First-principles data

transition-state theory with Eckart tunneling on ωB97M-V//ωB97X-D3(BJ) run on gas-phase ligand exchange between ScBr3 and SiF4 to form ScBr2F and SiBrF3 (remark: not checked against measurements; part of the path wasn't followed, so the barrier may be higher) finished: log10 of the reaction probability per collision (100 °C, high-pressure limit) = -6.1, log10 of the reaction probability per collision (200 °C, high-pressure limit) = -5.9, log10 of the reaction probability per collision (300 °C, high-pressure limit) = -5.7, log10 of the reaction probability per collision (400 °C, high-pressure limit) = -5.5
transition-state theory with Eckart tunneling on ωB97M-V//ωB97X-D3(BJ) run on the gas-phase abstraction SnCl4 + SiCl3 → SnCl3 + SiCl4 finished: log10 of the reaction probability per collision (100 °C, high-pressure limit) = -5.9, log10 of the reaction probability per collision (200 °C, high-pressure limit) = -5.6, log10 of the reaction probability per collision (300 °C, high-pressure limit) = -5.4, log10 of the reaction probability per collision (400 °C, high-pressure limit) = -5.3
transition-state theory with Eckart tunneling on ωB97M-V//ωB97X-D3(BJ) run on vapor-phase oxidative addition (OA) step CoH(PF3)3 + CH4 → CoH2(CH3)(PF3)3 (remark: this method missed its lab check on rates; may be far slower at low pressure) finished: log10 of the reaction probability per collision (100 °C, high-pressure limit) = -9.8, log10 of the reaction probability per collision (200 °C, high-pressure limit) = -8.7, log10 of the reaction probability per collision (300 °C, high-pressure limit) = -7.9, log10 of the reaction probability per collision (400 °C, high-pressure limit) = -7.3
transition-state theory with Eckart tunneling on ωB97M-V//ωB97X-D3(BJ) run on vapor-phase oxidative addition (OA) step Rh(CH2CHCH2)(CO)2 + PH3 → RhH(CH2CHCH2)(PH2)(CO)2 (remark: this method missed its lab check on rates; part of the path wasn't followed, so the barrier may be higher; may be far slower at low pressure) finished: log10 of the reaction probability per collision (100 °C, high-pressure limit) = -10.4, log10 of the reaction probability per collision (200 °C, high-pressure limit) = -9.1, log10 of the reaction probability per collision (300 °C, high-pressure limit) = -8.3, log10 of the reaction probability per collision (400 °C, high-pressure limit) = -7.7
transition-state theory with Eckart tunneling on ωB97M-V//ωB97X-D3(BJ) run on gas-phase ligand exchange between RhCl(CO)2 and GeH4 to form RhH(CO)2 and GeH3Cl (remark: not checked against measurements; overstated, as the saddle lies below the reactants) finished: log10 of the reaction probability per collision (100 °C, high-pressure limit) = -1.0, log10 of the reaction probability per collision (200 °C, high-pressure limit) = -1.1, log10 of the reaction probability per collision (300 °C, high-pressure limit) = -1.5, log10 of the reaction probability per collision (400 °C, high-pressure limit) = -1.8
transition-state theory with Eckart tunneling on ωB97M-V//ωB97X-D3(BJ) run on gas-phase ligand exchange between WCl6 and GeH4 to form WHCl5 and GeH3Cl (remark: not checked against measurements; part of the path wasn't followed, so the barrier may be higher) finished: log10 of the reaction probability per collision (100 °C, high-pressure limit) = -16.3, log10 of the reaction probability per collision (200 °C, high-pressure limit) = -13.5, log10 of the reaction probability per collision (300 °C, high-pressure limit) = -11.6, log10 of the reaction probability per collision (400 °C, high-pressure limit) = -10.3
transition-state theory with Eckart tunneling on ωB97M-V//ωB97X-D3(BJ) run on gas-phase protolysis MoO2(acac)2 + CH3OH → MoO2(CH3O)(acac) + Hacac, Hacac: acetylacetone (enol), acac: acetylacetonate (remark: this method missed its lab check on rates; overstated, as the saddle lies below the reactants) finished: log10 of the reaction probability per collision (100 °C, high-pressure limit) = -4.0, log10 of the reaction probability per collision (200 °C, high-pressure limit) = -4.4, log10 of the reaction probability per collision (300 °C, high-pressure limit) = -4.6, log10 of the reaction probability per collision (400 °C, high-pressure limit) = -4.7
transition-state theory with Eckart tunneling on ωB97M-V//ωB97X-D3(BJ) run on gas-phase ligand exchange between TiH3Cl and SiH4 to form TiH4 and SiH3Cl (remark: not checked against measurements) finished: log10 of the reaction probability per collision (100 °C, high-pressure limit) = -17.6, log10 of the reaction probability per collision (200 °C, high-pressure limit) = -14.5, log10 of the reaction probability per collision (300 °C, high-pressure limit) = -12.6, log10 of the reaction probability per collision (400 °C, high-pressure limit) = -11.2
transition-state theory with Eckart tunneling on ωB97M-V//ωB97X-D3(BJ) run on protonolysis reaction Nb(NH2)Cl4(g) + NH3(g) → Nb(NH2)2Cl3(g) + HCl(g) (remark: this method missed its lab check on rates; a lower saddle may exist) finished: log10 of the reaction probability per collision (100 °C, high-pressure limit) = -11.1, log10 of the reaction probability per collision (200 °C, high-pressure limit) = -9.6, log10 of the reaction probability per collision (300 °C, high-pressure limit) = -8.7, log10 of the reaction probability per collision (400 °C, high-pressure limit) = -7.9
transition-state theory with Eckart tunneling on ωB97M-V//ωB97X-D3(BJ) run on protonolysis reaction GeCl3I(g) + HI(g) → GeCl2I2(g) + HCl(g) (remark: this method missed its lab check on rates) finished: log10 of the reaction probability per collision (100 °C, high-pressure limit) = -23.9, log10 of the reaction probability per collision (200 °C, high-pressure limit) = -19.6, log10 of the reaction probability per collision (300 °C, high-pressure limit) = -16.9, log10 of the reaction probability per collision (400 °C, high-pressure limit) = -14.9
transition-state theory with Eckart tunneling on ωB97M-V//ωB97X-D3(BJ) run on homogeneous gas-phase abstraction Rh(η5-C5H4Et)(CO)2 + NH2 → Rh(cyclo[C(CHCH3)CHCHCHCH])(CO)2 + NH3 (remark: not checked against measurements) finished: log10 of the reaction probability per collision (100 °C, high-pressure limit) = -6.6, log10 of the reaction probability per collision (200 °C, high-pressure limit) = -6.1, log10 of the reaction probability per collision (300 °C, high-pressure limit) = -5.7, log10 of the reaction probability per collision (400 °C, high-pressure limit) = -5.4
transition-state theory with Eckart tunneling on ωB97M-V//ωB97X-D3(BJ) run on the gas-phase abstraction SiH(CH3)3 + Cl → SiH(CH2)(CH3)2 + HCl finished: log10 of the reaction probability per collision (100 °C, high-pressure limit) = -1.0, log10 of the reaction probability per collision (200 °C, high-pressure limit) = -1.2, log10 of the reaction probability per collision (300 °C, high-pressure limit) = -1.4, log10 of the reaction probability per collision (400 °C, high-pressure limit) = -1.5
transition-state theory with Eckart tunneling on ωB97M-V//ωB97X-D3(BJ) run on the gas-phase abstraction Pt(CH3)2(cod) + O → Pt(cyclo[CH2CH2CHCHCH2CHCHCH])(CH3)2 + OH, cod: 1,5-cyclooctadiene (remark: not checked against measurements; overstated, as the saddle lies below the reactants) finished: log10 of the reaction probability per collision (100 °C, high-pressure limit) = -0.1, log10 of the reaction probability per collision (200 °C, high-pressure limit) = -0.4, log10 of the reaction probability per collision (300 °C, high-pressure limit) = -0.8, log10 of the reaction probability per collision (400 °C, high-pressure limit) = -1.1
transition-state theory with Eckart tunneling on ωB97M-V//ωB97X-D3(BJ) run on protonolysis reaction TaI5(g) + HBr(g) → TaBrI4(g) + HI(g) (remark: this method missed its lab check on rates) finished: log10 of the reaction probability per collision (100 °C, high-pressure limit) = -6.5, log10 of the reaction probability per collision (200 °C, high-pressure limit) = -6.0, log10 of the reaction probability per collision (300 °C, high-pressure limit) = -5.6, log10 of the reaction probability per collision (400 °C, high-pressure limit) = -5.3
transition-state theory with Eckart tunneling on ωB97M-V//ωB97X-D3(BJ) run on gas-phase ligand exchange Ir(hfac)(CO)2 + SiH3N(CH3)2 → Ir(N(CH3)2)(CO)2 + SiH3OC(CF3)(CHC(CF3)(O)), hfac: hexafluoroacetylacetonate (remark: not checked against measurements; a far lower saddle may exist) finished: log10 of the reaction probability per collision (100 °C, high-pressure limit) = -16.9, log10 of the reaction probability per collision (200 °C, high-pressure limit) = -13.6, log10 of the reaction probability per collision (300 °C, high-pressure limit) = -12.5, log10 of the reaction probability per collision (400 °C, high-pressure limit) = -11.8